Simulation summary

Crystal & Symmetry & System & Method & Result \\
\hline
D88 Ti5Si3 & - & Fe substituting for Ti (FeTi) (15-fold site), 1 out of 20 & HSEsol & DOS near E_F (about ±0.4 eV) 0.391 states/eV per atom; spin polarization near the Fermi level 3.64 %; total magnetic moment per cell 3.624 μ_B; maximum spin magnetic moment on a single atom 3.025 μ_B \\
Ti10Ga6N & P-31m & - & vdW-DF3-opt2 & DOS near E_F (about ±0.4 eV) 0.928 states/eV per atom \\
NbMoPt14 & P4/mmm & neutral interstitial N atom (N_i), 32 atoms/cell & HSEsol & DOS near E_F (about ±0.4 eV) 0.558 states/eV per atom \\
Pd2AuSn & P4/mmm & neutral interstitial O atom (O_i), 32 atoms/cell & r2SCAN & DOS near E_F (about ±0.4 eV) 0.387 states/eV per atom \\
IrRh2In3 & Cmmm & - & GAM & DOS near E_F (about ±0.4 eV) 0.365 states/eV per atom \\
TaWV2S8 & P-6m2 & - & r²SCAN+D3(BJ) & DOS near E_F (about ±0.4 eV) 0.269 states/eV per atom; spin polarization near the Fermi level -33.96 %; maximum spin magnetic moment on a single atom 0.978 μ_B \\
BaMgPt2Zn & I-4m2 & neutral vacant Zn site (VZn), 25 atoms/cell & PBEsol & DOS near E_F (about ±0.4 eV) 0.349 states/eV per atom \\
La2Rh5B4 & Fmmm & - & HSE06 & DOS near E_F (about ±0.4 eV) 0.255 states/eV per atom \\